Q: What does hybrid DFT (HSE06) give for Nb3LaO9 (C2/m, monoclinic)?
A: The calculated density is 5.14 g/cm3 and the E_compound − E_competing phases is 18 meV/atom.

Task: estimate the DFT (r2SCAN) result for Ru2NaO4 (Pnma, orthorhombic).
Answer: calculated density 6.46 g/cm3, E_compound − E_competing phases 6 meV/atom, cohesive energy (E_coh) 4.87 eV atom⁻¹ and N(E_F) 0.28 per eV per atom

Q: What does DFT (r2SCAN) give for Au3Ca5 (I4/mcm, tetragonal)?
A: The calculated density is 5.92 g/cm3, the E_compound − E_competing phases is -1 meV/atom, the cohesive energy (E_coh) is 3.30 eV atom⁻¹ and the N(E_F) is 0.56 per eV per atom.

Q: What does DFT (r2SCAN) give for Al6PdMg (P4/mmm, tetragonal)?
A: The calculated density is 3.27 g/cm3, the E_compound − E_competing phases is 88 meV/atom, the cohesive energy (E_coh) is 3.61 eV atom⁻¹ and the N(E_F) is 0.30 per eV per atom.

Q: What does r2SCAN+rVV10 give for Al3Zn3Ti2 (Pmmm, orthorhombic)?
A: The calculated density is 5.23 g/cm3, the E_compound − E_competing phases is -6 meV/atom, the cohesive energy (E_coh) is 3.66 eV atom⁻¹ and the N(E_F) is 0.35 per eV per atom.

Task: estimate the r2SCAN+rVV10 result for Au2NaSb2 (C2/m, monoclinic).
Answer: calculated density 8.99 g/cm3, cohesive energy (E_coh) 3.10 eV atom⁻¹ and N(E_F) 0.21 per eV per atom

Task: estimate the DFT (r2SCAN) result for ZnNbTi2 (Fm-3m, cubic) (non-spin-polarized).
Answer: calculated density 6.50 g/cm3, cohesive energy (E_coh) 4.37 eV atom⁻¹ and N(E_F) 1.024 per eV per atom

Q: What does DFT (r2SCAN) give for rock-salt HfB (Fm-3m, cubic) (non-spin-polarized)?
A: The calculated density is 11.18 g/cm3, the cohesive energy (E_coh) is 6.78 eV atom⁻¹ and the N(E_F) is 0.512 per eV per atom.
In the lab, HfB (cubic, Fm-3m) shows a density of 12.8 g/cm³ (theoretical density).

Q: What does r2SCAN+U give for Cu2MoO4 (Fddd)?
A: The calculated density is 4.19 g/cm3 and the E_compound − E_competing phases is 76 meV/atom.

Task: estimate the DFT (r2SCAN) result for DyEr6S8 (Fm-3m).
Answer: calculated density 7.34 g/cm3, E_compound − E_competing phases 5 meV/atom and N(E_F) 0.30 per eV per atom

Task: estimate the DFT (r2SCAN) result for Ti6N (P-31m, trigonal).
Answer: calculated density 4.65 g/cm3, cohesive energy (E_coh) 5.30 eV atom⁻¹ and N(E_F) 0.753 per eV per atom

Q: What does DFT (r2SCAN) give for AlYC (Cmcm, orthorhombic)?
A: The calculated density is 3.95 g/cm3, the E_compound − E_competing phases is 187 meV/atom, the cohesive energy (E_coh) is 5.44 eV atom⁻¹ and the N(E_F) is 0.19 per eV per atom.

Q: What does r2SCAN+rVV10 give for ordered ZnSe0.8S0.2 (I-4, tetragonal)?
A: The calculated density is 5.15 g/cm3, the E_compound − E_competing phases is 3 meV/atom and the cohesive energy (E_coh) is 3.08 eV atom⁻¹.

Q: What does DFT (r2SCAN) give for ε-TaN (P-62m, hexagonal)?
A: The calculated density is 14.25 g/cm3, the E_compound − E_competing phases is -106 meV/atom, the cohesive energy (E_coh) is 7.69 eV atom⁻¹ and the N(E_F) is 0.08 per eV per atom.
As measured, it has a density of 14.1 g/cm³ (hexagonal, directly measured, not X-ray density) and a cohesive energy of 7.8 eV per atom (hexagonal, atomization enthalpy at 298 K, thermochemical cycle).

Task: estimate the DFT (r2SCAN) result for ordered Hf0.5Ti0.5Ru (Fm-3m, cubic).
Answer: calculated density 11.35 g/cm3, E_compound − E_competing phases 35 meV/atom, cohesive energy (E_coh) 6.73 eV atom⁻¹ and N(E_F) 0.16 per eV per atom

Q: What does DFT (r2SCAN) give for Han purple (CuBaSi2O6) (I4/mmm, tetragonal)?
A: The calculated density is 4.22 g/cm3, the E_compound − E_competing phases is 7 meV/atom and the cohesive energy (E_coh) is 5.92 eV atom⁻¹.